compound & space group & system & theory & result \\
\hline
La2CrO6 & C2/c & (001) surface, 16.0 Å film & r2SCAN+rVV10 & CBM depth below vacuum 3.2 eV \\
CuHf$_{6}$Te$_{2}$ & P$\bar{6}$2m & - & r2SCAN+SOC & theoretical electronic band gap 0.0 eV \\
Ga$_{2}$CuPdBa & P4/nmm & - & HSE06 & theoretical electronic band gap 0.0 eV \\
Ni$_{2}$HfSi$_{2}$ & I4/mmm & gallium-on-nickel substitution, 1 in 10 & MACE-MPA-0 (machine-learned potential) & substitution energy E$_{sub}$ 1.7 eV \\